We ran r2SCAN on the AlCu₃Tb₃Si₂ (201) surface (space group Cmc2₁) and found that its surface energy σ is 1.43 J/m2.